Simulation summary

Ga at the Si site near the Si<sub>3</sub>N<sub>4</sub>-on-Al<sub>0.25</sub>Ga<sub>0.75</sub>N polar-face interfaces, 2.8 Å into the amorphous Si3N4 from interface 2, the N face, (000-1), of Al0.25Ga0.75N against Si3N4, at a site bonded to 4 N
functional: hybrid DFT (HSE06)
remark: one site in one model; one charge is only metastable; the glass itself may hold the carrier; not converged with the cell's size; this method missed its lab check; includes rebonding
mass-weighted displacement ΔQ between the charge states (-1/-3): 8.2 amu^½ Å

alpha-quartz silica (P3<sub>2</sub>21), nitrogen-fluorine pair (N<sub>O</sub>–F<sub>i</sub>), total magnetic moment 1 μB for q = +1 and 0 μB for q = 0
functional: DFT (r2SCAN)
mass-weighted displacement ΔQ between the charge states (+1/0): 1.88 amu^½ Å
largest displacement of an atom between the charge states (+1/0): 0.17 Å

o-hafnium oxide (Pca2<sub>1</sub>), silicon replacing hafnium, total magnetic moment 1 μB for q = +1 and 0 μB for q = 0
functional: DFT (r2SCAN)
mass-weighted displacement ΔQ between the charge states (+1/0): 3.84 amu^½ Å
largest displacement of an atom between the charge states (+1/0): 0.29 Å

HZO (Pc), titanium replacing hafnium, total magnetic moment 2 μB for q = +2 and 1 μB for q = +1
functional: hybrid DFT (HSE06)
remark: the same atoms are lower as another defect
mass-weighted displacement ΔQ between the charge states (+2/+1): 2.82 amu^½ Å
largest displacement of an atom between the charge states (+2/+1): 0.18 Å

IGZO (P2/m), nitrogen-zinc pair (N<sub>O</sub>–Zn<sub>Ga</sub>), with an ordered cation distribution, O site with local environment 1 Ga + 3 In, mean neighbour distance 2.15 Å, net spin moment 1 μB when the charge is +3 and 2 μB when it is +2, in a metastable geometry when it is +2
functional: hybrid DFT (HSE06)
remark: it has rearranged away from the named sites; an unsure charge correction
mass-weighted displacement ΔQ between the charge states (+3/+2): 3.97 amu^½ Å
largest displacement of an atom between the charge states (+3/+2): 0.21 Å

zincite (zinc oxide), copper-vacancy pair (Cu<sub>Zn</sub>–V<sub>O</sub>), total magnetic moment 1 μB for q = 0 and 0 μB for q = -1
functional: DFT (r2SCAN)
remark: one charge is never the lowest (negative U)
mass-weighted displacement ΔQ between the charge states (0/-1): 2.83 amu^½ Å
largest displacement of an atom between the charge states (0/-1): 0.23 Å

cubic boron arsenide (F-43m), scandium replacing boron, total magnetic moment 1 μB for q = +1 and 0 μB for q = 0
functional: hybrid DFT (HSE06)
remark: it has rearranged away from the named sites
mass-weighted displacement ΔQ between the charge states (+1/0): 5.02 amu^½ Å
largest displacement of an atom between the charge states (+1/0): 0.56 Å

monoclinic zirconia (P2<sub>1</sub>/c), oxygen interstitial, total magnetic moment 1 μB for q = -1 and 0 μB for q = -2
functional: DFT (r2SCAN)
remark: one charge is never the lowest (negative U)
mass-weighted displacement ΔQ between the charge states (-1/-2): 3.56 amu^½ Å
largest displacement of an atom between the charge states (-1/-2): 0.40 Å

2H-molybdenum disulfide, chlorine replacing sulfur, total magnetic moment 0 μB for q = +1 and 1 μB for q = 0
functional: hybrid DFT (HSE06)
mass-weighted displacement ΔQ between the charge states (+1/0): 1.87 amu^½ Å
largest displacement of an atom between the charge states (+1/0): 0.18 Å

CaF2 (Fm-3m), interstitial F, net spin 0 μB at charge +1 and 1 μB at charge 0
functional: DFT (r2SCAN)
remark: the spin is unsure; may be a broken-symmetry spin state; one charge would lose its carrier to a band
mass-weighted displacement ΔQ between the charge states (+1/0): 9.42 amu^½ Å
largest displacement of an atom between the charge states (+1/0): 1.73 Å

wurtzite aluminum nitride, boron-vacancy pair (B<sub>Al</sub>–V<sub>N</sub>), total magnetic moment 0 μB for q = +1 and 1 μB for q = 0
functional: HISS
mass-weighted displacement ΔQ between the charge states (+1/0): 1.09 amu^½ Å
largest displacement of an atom between the charge states (+1/0): 0.21 Å

zinc-blende aluminum arsenide, oxygen replacing arsenic, total magnetic moment 1 μB for q = 0 and 0 μB for q = -1
functional: DD-r2SCAN
mass-weighted displacement ΔQ between the charge states (0/-1): 6.82 amu^½ Å
largest displacement of an atom between the charge states (0/-1): 0.73 Å

diamond (carbon), silicon-hydrogen pair (Si<sub>C</sub>–H<sub>i</sub>), spin-polarized, total moment 1 μB at charge state 0 and 0 μB at charge state -1, not the lowest-energy structure but a metastable one at charge state 0
functional: hybrid DFT (HSE06)
remark: the pair isn't bound at some charges
mass-weighted displacement ΔQ between the charge states (0/-1): 0.70 amu^½ Å
largest displacement of an atom between the charge states (0/-1): 0.11 Å

diamond cubic silicon (Fd-3m), gallium-sulfur pair (Ga<sub>Si</sub>–S<sub>Si</sub>), total magnetic moment 0 μB for q = +1 and 1 μB for q = 0
functional: HISS
mass-weighted displacement ΔQ between the charge states (+1/0): 0.87 amu^½ Å
largest displacement of an atom between the charge states (+1/0): 0.07 Å

zinc-blende GaP (F-43m), interstitial P, net spin 0 μB at charge +1 and 1 μB at charge 0, in a metastable form at charge +1
functional: hybrid DFT (HSE06)
mass-weighted displacement ΔQ between the charge states (+1/0): 4.49 amu^½ Å
largest displacement of an atom between the charge states (+1/0): 0.35 Å

β-gallium oxide (C2/m), fluorine-vacancy pair (F<sub>O</sub>–V<sub>Ga</sub>), 4 O around the Ga site (mean 1.84 Å) and 3 Ga around the O site (mean 1.91 Å), M = 3 μ_B for charge +1, 2 μ_B for charge 0, charge +1 in its metastable form
functional: DD-r2SCAN
mass-weighted displacement ΔQ between the charge states (+1/0): 3.06 amu^½ Å
largest displacement of an atom between the charge states (+1/0): 0.22 Å

zinc-blende gallium arsenide (F-43m), interstitial tungsten atom, total magnetic moment 3 μB for q = +3 and 2 μB for q = +2
functional: DD-r2SCAN
mass-weighted displacement ΔQ between the charge states (+3/+2): 2.31 amu^½ Å
largest displacement of an atom between the charge states (+3/+2): 0.11 Å

rutile GeO2 (P42/mnm), N on O's site, net spin 1 μB at charge +4 and 0 μB at charge +3, in a metastable form at charge +3
functional: DD-r2SCAN
remark: it has rearranged away from the named sites; the same atoms are lower as another defect; one charge is never the lowest (negative U)
mass-weighted displacement ΔQ between the charge states (+4/+3): 2.54 amu^½ Å
largest displacement of an atom between the charge states (+4/+3): 0.23 Å

nitrogen vacancy (V_N) in the vicinity of the Si<sub>3</sub>N<sub>4</sub>/GaN(1-100) interface, depth 1.6 Å in GaN from interface 2, 4 Ga nearest neighbours
functional: hybrid DFT (HSE06)
remark: one site in one model; not converged with the cell's size; this method missed its lab check
mass-weighted displacement ΔQ between the charge states (+3/+1): 8.1 amu^½ Å

Si_Hf near the o-phase Hf<sub>0.5</sub>Zr<sub>0.5</sub>O<sub>2</sub>(100)/amorphous SiO<sub>2</sub> heterointerface, 6.3 Å into orthorhombic Hf<sub>0.5</sub>Zr<sub>0.5</sub>O<sub>2</sub> from interface 1, site bonded to 7 O
functional: hybrid DFT (HSE06)
remark: one site in one model; involves a charge at which the stack's own anions bond to each other; this method missed its lab check; includes rebonding
mass-weighted displacement ΔQ between the charge states (+2/0): 9.5 amu^½ Å

near-interface V_O in a Hf<sub>0.5</sub>Zr<sub>0.5</sub>O<sub>2</sub>/SiO<sub>2</sub>/Si(001) heterostructure, 1.1 Å into the amorphous Hf0.5Zr0.5O2 from interface 2, the first interface of SiO2 with Hf0.5Zr0.5O2, at a site bonded to 1 Hf + 2 Zr
functional: hybrid DFT (HSE06)
remark: one site in one model; a metastable level; this method missed its lab check
mass-weighted displacement ΔQ between the charge states (+1/0): 4.8 amu^½ Å

H interstitial close to the Ge(111)/GeO<sub>2</sub> interface, 5.8 Å inside a-GeO<sub>2</sub> from interface 1, O coordination number 1 (q = +1) and 1 (q = -1)
functional: hybrid DFT (HSE06)
remark: one site in one model; a metastable level; includes a wider rearrangement of the stack; the H stays a proton, with its electrons on the stack's own atoms; this method missed its lab check; includes rebonding
mass-weighted displacement ΔQ between the charge states (0/-1): 17.6 amu^½ Å

wurtzite gallium nitride (P6<sub>3</sub>mc), fluorine-scandium pair (F<sub>N</sub>–Sc<sub>Ga</sub>), total magnetic moment 0 μB for q = +2 and 1 μB for q = +1
functional: hybrid DFT (HSE06)
remark: one charge is never the lowest (negative U)
mass-weighted displacement ΔQ between the charge states (+2/+1): 3.92 amu^½ Å
largest displacement of an atom between the charge states (+2/+1): 0.71 Å

Zn replacing Hf near the interface of an amorphous HfO<sub>2</sub> layer on amorphous In<sub>3</sub>GaZn<sub>2</sub>O<sub>8</sub>, at a depth of 2.0 Å in amorphous HfO<sub>2</sub> from interface 1, 8-fold coordinated by O
functional: hybrid DFT (HSE06)
remark: one site in one model; includes a wider rearrangement of the stack; involves a charge at which the stack's own anions bond to each other; not converged with the cell's size; this method missed its lab check; includes rebonding
mass-weighted displacement ΔQ between the charge states (0/-2): 31.1 amu^½ Å